DFT results

compound  symmetry  method  remark  result
AuTe₂Cl  Cmcm, no. 63  r2SCAN + spin-orbit coupling  The undoped crystal's own electrons and holes change the coefficient by 10 μV/K or more up to 10²⁰ per cm³ at 300 K, up to 10²⁰ at 600 K and up to 10²⁰ at 900 K, and the second set's often at heavier doping and lower temperature too. Those values, of which some even have their sign reversed, hang on the overlap, and on giving electrons and holes the same relaxation time. r2SCAN can close a real gap. HSE06 gives these bands no gap  Seebeck coefficient S of the undoped material at room temperature -3 μV K⁻¹; Seebeck coefficient S of the undoped material at 600 K -4 μV K⁻¹; Seebeck coefficient S of the undoped material at 900 K -9 μV K⁻¹
VMnMg₂O₆  P1, no. 1  r2SCAN+U  without LO-TO splitting  highest-frequency Γ mode without LO–TO splitting 728 cm-1